Formula	Functional	Remark	Adsorption energy from the free atom, once it has entered or rearranged the surface [eV]
a single Ni adatom on Ti(0001) under 1.5% of biaxial tension	DFT-PBEsol	the same calculation in r2SCAN+rVV10 missed its lab check on metal adatoms; one such structure, met by chance	-5.719
single Re atom adsorbed on the pristine β-Mo₂N(001) surface	rev-vdW-DF2	the same calculation in r2SCAN+rVV10 missed its lab check on metal adatoms; functionals disagree on its spin; one such structure, met by chance	-6.186